Formula, Space group, Case, Theory, Remark, Result
rhombohedral GeSb2Te4, "R-3m, no. 166", "substitutional Ga on the Ge site, 1 in 4", TPSS, -, density of states N(E) averaged over approximately EF ± 0.4 eV 0.465 states/eV per atom
Ag2CuAl9, P4/mmm, "Zn substituting for Al (site 2 of 4), 1 in 36", PBEsol, -, density of states N(E) averaged over approximately EF ± 0.4 eV 0.365 states/eV per atom
rhombohedral In4PAsSb2, "R3m, no. 160", -, PBEsol, doubtful, density of states N(E) averaged over approximately EF ± 0.4 eV 0.068 states/eV per atom
orthorhombic Ag3Sb, "Pmm2, no. 25", -, LAK, -, density of states N(E) averaged over approximately EF ± 0.4 eV 0.275 states/eV per atom
Ta2Mo2CN3, P3m1, -, PBEsol, -, density of states N(E) averaged over approximately EF ± 0.4 eV 0.376 states/eV per atom
trigonal TaInSe2, "P3m1, no. 156", "neutral In vacancy, 36-atom cell", PBEsol, -, density of states N(E) averaged over approximately EF ± 0.4 eV 0.437 states/eV per atom
cubic WAu, "Pm-3m, no. 221", -, AM05, -, density of states N(E) averaged over approximately EF ± 0.4 eV 1.134 states/eV per atom; mixing energy relative to Au and W in the Im-3m structure 800.5 meV/atom
hexagonal TaW2N3, "P-6m2, no. 187", "substitutional S on the N site (next to 6 W), 1 in 12", rVV10, -, density of states N(E) averaged over approximately EF ± 0.4 eV 0.413 states/eV per atom
Hf3Co2Si3, Cmcm, "Ti substituting for Hf (15-fold site), 8.33% Ti", r2SCAN, -, density of states N(E) averaged over approximately EF ± 0.4 eV 0.673 states/eV per atom
hexagonal Li3Ag, "P63/mmc, no. 194", "substitutional Pd on the Ag site, 25% Pd", r2SCAN, -, density of states N(E) averaged over approximately EF ± 0.4 eV 0.325 states/eV per atom
orthorhombic PdNiSi2, "Pmn21, no. 31", "neutral Ni vacancy, 32-atom cell", PBEsol, -, density of states N(E) averaged over approximately EF ± 0.4 eV 0.287 states/eV per atom
orthorhombic SiC, "Pmma, no. 51", "substitutional Al on the Si site (next to 4 C), 1 in 16", PBEsol, -, density of states N(E) averaged over approximately EF ± 0.4 eV 0.106 states/eV per atom